Simulation summary

1. α-cristobalite SiO2(101) with 4.9 NH2 per nm², etch step (*O)2SiF2 + H2O(g) → (*O)SiF2(OH) + *OH (H2O breaking the Si-O back bond; once the site has reacted with 1 HF), 1.63 nm² cell: rev-vdW-DF2//r²SCAN+rVV10 (remark: r2SCAN+rVV10 missed its lab check on barriers; the surface is metastable, as it has a lower form) E_act (adsorbed reactants → TS) 1.24 eV, transition-state energy minus the sum of the isolated reactant energies 0.80 eV, reverse barrier 0.70 eV
2. Ge(110), with one H on each top Ge atom, etch step (*Ge)(*GeH)2Ge• + BCl3(g) → (*Ge)(*GeH)2GeCl + BCl2(g) (the dangling bond taking Cl from BCl3), 1.36 nm² cell: r²SCAN+rVV10 (remark: this method missed its lab check on barriers; semilocal DFT tends to lower or remove radicals' barriers) E_act (adsorbed reactants → TS) 1.27 eV, transition-state energy minus the sum of the isolated reactant energies 0.95 eV, effective barrier (largest energy rise from an earlier to a later state along the pathway, including desorption) 1.54 eV